Computed values

| crystal | space group | case | method | substitution energy [eV] |
|---|---|---|---|---|
| Cu3In | C2/m, No. 12 | substitutional aluminum impurity at the indium site (Al_In), 1 out of 8 | hybrid DFT (HSE06) | -0.51 |